Computed values

## Zn3SeTe2 (I4/mmm)
PET-OMAD-S (machine-learned potential) results
lowest optical-branch frequency at the BZ center (negative for an imaginary mode): -57.33 cm^-1

## Hg2SSe (P-4m2), +1% biaxial strain in the (001) plane
GGA-PBE results
lowest optical-branch frequency at the BZ center (negative for an imaginary mode): 22.32 cm^-1